Task: estimate the r2SCAN+rVV10 result for C15H7NO3 in P21.
Answer: average C Bader charge 0.26 e, average H Bader charge 0.15 e, average O Bader charge -1.20 e and average N Bader charge -1.33 e

Task: estimate the DFT-r2SCAN result for BaRhV2O8 (barium rhodium vanadium oxide) in P-3.
Answer: average Ba Bader charge 1.68 e, average Rh Bader charge 1.80 e, average V Bader charge 2.24 e and average O Bader charge -1.00 e

Q: What does r2SCAN+rVV10 give for KInGa2I4 (potassium indium gallium iodide) in P2/m?
A: The average K Bader charge is 0.81 e, the average In Bader charge is 0.62 e, the average Ga Bader charge is 0.56 e and the average I Bader charge is -0.64 e.

Q: What does r2SCAN+rVV10 give for C12H8P8 in P-1?
A: The average C Bader charge is -0.22 e, the average H Bader charge is 0.07 e and the average P Bader charge is 0.27 e.

Q: What does r2SCAN+U give for SrMnB2O5 in Pbca?
A: The average Sr Bader charge is 1.66 e, the average Mn Bader charge is 1.57 e, the average B Bader charge is 2.41 e and the average O Bader charge is -1.61 e.

Q: What does DFT-r2SCAN give for YCoGa3 in Pnma?
A: The average Y Bader charge is 1.59 e, the average Co Bader charge is -0.69 e and the average Ga Bader charge is -0.30 e.

Task: estimate the DFT-r2SCAN result for the Ba-Mg-Ag-In compound Ba2MgAg6In in C2/m.
Answer: average Ba Bader charge 1.31 e, average Mg Bader charge 1.36 e, average Ag Bader charge -0.65 e and average In Bader charge -0.06 e

Task: estimate the r2SCAN+rVV10 result for C14H15NO6 in P-1.
Answer: average C Bader charge 0.32 e, average H Bader charge 0.06 e, average O Bader charge -0.95 e and average N Bader charge 0.35 e